Simulation summary

At the rev-vdW-DF2 level, the transfer of one fluorine atom from RhF6* to the surface, leaving RhF5*, on Al/Rh-terminated RhAl(110) with Rh preadsorbed at an areal density of 15.8 nm⁻² (simulation cell of 1.01 nm² in the surface plane) (remark: this method missed its lab check on clean surfaces' barriers; the surface itself rearranges) shows a TS energy vs. gas-phase reactant of -3.92 eV.
At the r2SCAN+rVV10//rev-vdW-DF2 level, the reaction Al(CH3CH(CH2)CH3)3* → Al(CH3CH(CH2)CH3)2* + CH3CH(CH2)CH3* on Al-terminated RuAl(100) precovered with 6.2 CO per nm² (simulation cell of 1.61 nm² in the surface plane) (remark: the same calculation in rev-vdW-DF2 missed its lab check on clean surfaces' barriers; the barrier may be far too high, as the path may not begin at the reactant's lowest pose; the layer rearranges into a higher form than its reference, and a lower one may exist; any barrier to entering the layer is left out; only an estimate, as no saddle converged) shows a TS energy vs. gas-phase reactant of -0.47 eV.
At the optB88-vdW//rev-vdW-DF2 level, the reaction Rh(C2H4)2(acac)* → Rh(CH3C(O)CHC(CH2)O)(C2H4)2* + H* on Rh(211) precovered with 5.6 Al per nm² (1.78 nm² cell, acac: acetylacetonate) (remark: the same calculation in rev-vdW-DF2 missed its lab check on clean surfaces' barriers) shows a TS energy vs. gas-phase reactant of -2.25 eV.
According to r2SCAN+rVV10//rev-vdW-DF2, the surface reaction MoO2Br2_ads → MoOBr2_ads + O_ads on Mo(110) with 10.7 × 10¹⁴ cm⁻² of preadsorbed CO (simulation cell of 1.12 nm² in the surface plane) (remark: the same calculation in rev-vdW-DF2 missed its lab check on clean surfaces' barriers; the saddle has no imaginary mode on a rigid slab; any barrier to entering the layer is left out; further bonds break past the saddle) has a TS energy vs. gas-phase reactant of -1.55 eV.
At the RPBE//rev-vdW-DF2 level, the surface reaction RuCl4* → RuCl3* + Cl* on the (110) face of CsCl-type RuSi with mixed Ru–Si termination and 4.1 preadsorbed N(CH3)2 per nm² (simulation cell of 0.97 nm² in the surface plane) (remark: the saddle has no imaginary mode on a rigid slab; the surface itself rearranges; the layer rearranges into a higher form than its reference, and a lower one may exist; any barrier to entering the layer is left out) shows a TS energy vs. gas-phase reactant of 1.57 eV.
At the optB88-vdW//rev-vdW-DF2 level, the reaction AlI3* → AlI2* + I* on Al-terminated γ-TiAl(110) precovered with 8.8 Cl per nm² (simulation cell of 1.37 nm² in the surface plane) (remark: the same calculation in rev-vdW-DF2 missed its lab check on clean surfaces' barriers; the layer has a lower arrangement that the search missed; the surface itself rearranges; the layer rearranges into a higher form than its reference, and a lower one may exist; the search may have missed a lower arrangement of the layer; may include a further rebuilding of the surface; the layer is metastable; any barrier to entering the layer is left out) shows a TS energy vs. gas-phase reactant of -0.88 eV.
According to RPBE//rev-vdW-DF2, WO2Cl2* → WO2Cl* + Cl* over Si-terminated tetragonal WSi2(112) in the presence of 4.8 CH3 per nm² (simulation cell of 1.24 nm² in the surface plane) (remark: the barrier may be far too high, as the path may not begin at the reactant's lowest pose; the saddle has no imaginary mode on a rigid slab; the surface itself rearranges; the layer rearranges into a higher form than its reference, and a lower one may exist) has a TS energy vs. gas-phase reactant of 2.17 eV and a ΔE_a,app (covered − clean), with gas-phase reference states of 3.15 eV.
According to RPBE//rev-vdW-DF2, SiCl2* dissociation to SiCl* + Cl* on the Ni/Si termination of NiSi(111), Cl-precovered at 3.5 nm⁻² (simulation cell of 1.16 nm² in the surface plane) (remark: the saddle has no imaginary mode on a rigid slab; the surface itself rearranges; any barrier to entering the layer is left out) has a TS energy vs. gas-phase reactant of -0.59 eV.
At the optB88-vdW//rev-vdW-DF2 level, N2H4* → NH2NH* + H* on acac-precovered Ir(111) (1.9 acac/nm²) (1.61 nm² cell, acac: acetylacetonate) (remark: the same calculation in rev-vdW-DF2 missed its lab check on clean surfaces' barriers; any barrier to entering the layer is left out) shows a TS energy vs. gas-phase reactant of -0.85 eV.
According to RPBE//rev-vdW-DF2, the reaction Mo(N(CH3)2)4* → Mo(CH3NCH2)(N(CH3)2)3* + H* on Si-terminated tetragonal MoSi2(112) precovered with 4.8 H per nm² (1.65 nm² cell) (remark: the surface itself rearranges; any barrier to entering the layer is left out) has a TS energy vs. gas-phase reactant of 1.03 eV.
At the r2SCAN+rVV10//rev-vdW-DF2 level, the reaction Cu(P(CH3)3)(acac)* → Cu(CH3C(O)CHC(CH2)O)(P(CH3)3)* + H* on Al-terminated θ-CuAl2(001) precovered with 16.4 H per nm² (1.83 nm² cell, acac: acetylacetonate) (remark: the same calculation in rev-vdW-DF2 missed its lab check on clean surfaces' barriers; the surface itself rearranges; the layer rearranges into a higher form than its reference, and a lower one may exist; may include a further rebuilding of the surface; a lower path, on which other bonds change too, may exist) shows a TS energy vs. gas-phase reactant of -0.75 eV.
According to RPBE//rev-vdW-DF2, SiHCl3* → SiCl3* + H* on Co/Si-terminated CoSi(100) with 3.4 preadsorbed CH2CHCH2 per nm² (simulation cell of 1.17 nm² in the surface plane) (remark: the layer rearranges into a higher form than its reference, and a lower one may exist) has a TS energy vs. gas-phase reactant of 1.21 eV.
According to optB88-vdW//rev-vdW-DF2, N2H4(ad) → 2 NH2(ad) on Ru(0001) (CO precoverage: 9.8 nm⁻²) (simulation cell of 1.02 nm² in the surface plane) (remark: the same calculation in rev-vdW-DF2 missed its lab check on clean surfaces' barriers; any barrier to entering the layer is left out) has a TS energy vs. gas-phase reactant of -1.48 eV.
At the r2SCAN+rVV10//rev-vdW-DF2 level, the reaction HCl* → Cl* + H* on Ni-terminated δ-Ni2Si(100) (axes b < a < c) precovered with 3.8 SiCl per nm² (1.05 nm² cell) (remark: the same calculation in rev-vdW-DF2 missed its lab check on clean surfaces' barriers; any barrier to entering the layer is left out) shows a TS energy vs. gas-phase reactant of -0.72 eV.
According to optB88-vdW//rev-vdW-DF2, the reaction AlH2(acac)* → AlH2* + acac* on Al-terminated NiAl(100) (acac: acetylacetonate) (remark: the same calculation in rev-vdW-DF2 missed its lab check) has a TS energy vs. gas-phase reactant of -2.86 eV.
According to rev-vdW-DF2, the dissociation of adsorbed Al(CH3)2Cl into adsorbed Al(CH3)Cl and CH3 on Al-terminated Al3Ti(110) with 6.4 preadsorbed I atoms per nm² (simulation cell of 1.4 nm² in the surface plane) (remark: this method missed its lab check on clean surfaces' barriers; the layer has a lower arrangement that the search missed; the barrier may be too high, as the path starts above the reactants' lowest state; the surface itself rearranges; counts from the reactant's rearranged layer; the top may be too high, as its layer is in a higher form than the reactant's; DFT didn't follow the whole path) has a TS energy vs. gas-phase reactant of 1.31 eV.
According to optB88-vdW//rev-vdW-DF2, the elementary step Co(CO)3(NO)* ⟶ Co(CO)3* + NO* on CoSi2(111) (Si termination) precovered with 5.4 CH3/nm² (simulation cell of 1.12 nm² in the surface plane) (remark: the same calculation in rev-vdW-DF2 missed its lab check on clean surfaces' barriers; the surface itself rearranges; any barrier to entering the layer is left out) has a TS energy vs. gas-phase reactant of -0.73 eV.
At the optB88-vdW//rev-vdW-DF2 level, the reaction Rh(CH2CHCH2)(CO)2* → Rh(CO)2* + CH2CHCH2* on Si-terminated MnP-type RhSi(011) (axes b < a < c) precovered with 20.2 Rh per nm² (simulation cell of 1.58 nm² in the surface plane) (remark: the same calculation in rev-vdW-DF2 missed its lab check on clean surfaces' barriers; the surface itself rearranges) shows a TS energy vs. gas-phase reactant of -4.31 eV and a ΔE_a,app (covered − clean), with gas-phase reference states of -1.63 eV.
According to optB88-vdW//rev-vdW-DF2, SiH3N(CH3)2* dissociation to SiH2N(CH3)2* + H* over F-precovered (13.2 nm⁻²), Si-terminated C54-TiSi2(111) (simulation cell of 1.36 nm² in the surface plane) (remark: the same calculation in rev-vdW-DF2 missed its lab check on clean surfaces' barriers; the layer has a lower arrangement that the search missed; the barrier may be too high, as the path starts above the reactants' lowest state; the surface itself rearranges; counts from the reactant's rearranged layer; the top may be too high, as its layer is in a higher form than the reactant's; the search may have missed a lower arrangement of the layer; may include a further rebuilding of the surface; the layer is metastable; any barrier to entering the layer is left out) has a TS energy vs. gas-phase reactant of -0.42 eV.